Computed values

Formula; Space group; System; Method; Remark; Result
InCoTeO6; P312; temp. 600 K; r2SCAN+U; -; "ω at 50% κ_ph accumulation 86 1/cm; ω at 90% κ_ph accumulation 213 1/cm"
MoSb2O6; P-1; -; r2SCAN + SOC; -; undoped electrical conductivity over relaxation time at 900 K 0.00019 ×10¹⁸ per Ω m s
SnSrTe2; P4/mmm; -; r2SCAN + SOC; The undoped crystal's own electrons and holes change the coefficient by 10 μV/K or more up to 10¹⁸ per cm³ at 600 K and up to 10¹⁹ at 900 K, and the second set's often at heavier doping and lower temperature too. Those values hang on the gap, and on giving electrons and holes the same relaxation time. r2SCAN usually makes a gap too narrow. HSE06 gives these bands a gap of 0.50 eV; "undoped thermopower at 300 K with ∇T along a 148 uV/K; undoped thermopower at 600 K with ∇T along a 117 uV/K; undoped thermopower at 900 K with ∇T along a 90 uV/K; intrinsic Seebeck coefficient along the c axis at 300 K 23 uV/K; intrinsic Seebeck coefficient along the c axis at 600 K -37 uV/K; intrinsic Seebeck coefficient along the c axis at 900 K -93 uV/K"
InScO3; R-3; hole-type charge carriers; r2SCAN + SOC; -; "600 K Seebeck coefficient when doped to 1e+18 carriers per cubic centimeter 855 uV/K; 600 K Seebeck coefficient when doped to 1e+19 carriers per cubic centimeter 656 uV/K; 600 K Seebeck coefficient when doped to 1e+20 carriers per cubic centimeter 458 uV/K; 600 K Seebeck coefficient when doped to 1e+21 carriers per cubic centimeter 261 uV/K"